DFT results

[ωB97M-V/SMD//B3LYP-D4] HF₂⁻ attack on a Ge(SiH₃)(OH)F-SiH₃ cluster representing SiGe with Ge–Si bond rupture in aqueous medium, 3 extra explicit H2O, [etchant] = 1 M, associative pathway (remark: this method missed its lab check; no saddle was found, so a constrained structure stands in for it): electronic energy of the first transition structure (Ge–F formation accompanied by 2 H transfers) measured from the reactants at infinite separation = -27.7 kJ mol⁻¹
[r2SCAN meta-GGA] Zn diffusion along the Σ3(111)[11̄0] symmetric tilt GB in fcc Cu (remark: this method missed its lab check): E_segr vs the solute in its ground-state site in bulk Cu (<0 = bound) = 0.00 eV
[rev-vdW-DF2] bare Ni(111), ordered monolayer of the thiol C8H18S (R-SH → RS* + ½ H2, R = octyl), 3.85 molecules per nm², 1 per cell: number of gauche defects in the tails = 0 per cell, mean molecule–substrate bond count = 3 per molecule, average S–Ni bond length (molecule–surface) = 2.36 Å
[optB86b-vdW] PtSSe (Se-Pt-S from the bottom) on SnS₂ bilayer with the SnS₂ layer on AbC and the PtSSe layer on CbA sites, bottom-up stacking notation, uppercase anions, strained into a commensurate 1×1 cell (remark: not checked against measurements): out-of-plane potential difference (top minus bottom, in vacuum) = -741.2 mV
[r2SCAN with a full core hole] amorphous 1:4:1 indium-gallium-zinc oxide, O atom (neighbours Ga at 1.84 Å (which has 4 O), Ga at 1.89 Å (5 O), Ga at 2.22 Å (5 O); 3.43 Å from the defect) at an O vacancy (charge 0; the missing O was bonded to 3 Ga; nearest metals Ga at 1.5 Å, Ga at 1.6 Å, Ga at 2.6 Å, Ga at 3.5 Å and Zn at 3.5 Å) (remark: such values missed their lab check; a learned potential made the glass): defect-induced shift of the same atom's O K-edge onset = -0.66 eV, centre-of-gravity shift of the O K-edge absorption spectrum with respect to the same atom in the defect-free cell = -0.13 eV
[LC-ωPBE-D3(BJ)/SMD//B3LYP-D4] aqueous-phase scission of the germanium–oxygen bond in Ge(OH)-OGeOH (a molecular model for GeO) by the F⁻ ion, 3 extra explicit H2O, [etchant] = 1 M, associative pathway (remark: this method missed its lab check): Gibbs energy of the fourth transition state relative to the separated reactants (Ge-F forms and Ge-O breaks, 25 °C) = 43.9 kJ/mol, Gibbs free energy change from the separated reactants to the product complex at 25 °C = -20.9 kJ mol⁻¹
[DD-PBE0 on HSE06 geometries] hexagonal La₂O₃, Hf_La-V_O associate, charge -2, spin 3/2, on the O site with 4 La at a mean 2.39 Å, about C3v symmetry, nucleus: La with 6 O at 2.39 to 2.97 Å, with the most spin, mean of 3 alike (remark: hardly checked against measurements for such a metal; the ground state is unsure; the orbital term is left out, and may be large; the isotropic part lacks core polarization): ¹³⁹La isotropic hyperfine coupling constant = 60.1 MHz, ¹³⁹La dipolar hyperfine term A_dip (A∥ = A_iso + 2A_dip) = 5.75 MHz
[r2SCAN+rVV10] one He atom on free-standing pristine monolayer InSe, translocation transition state: pore dilation, mean in-plane movement of the nearest In atoms away from the guest = 0.09 Å, pore dilation, mean in-plane movement of the nearest Se atoms away from the guest = 0.13 Å